{"compound": "Cr6 Ir1 Rh1", "space_group": "Pm-3", "method": "PET-OMat-S (machine-learned potential)", "E_form [eV/atom]": -0.01}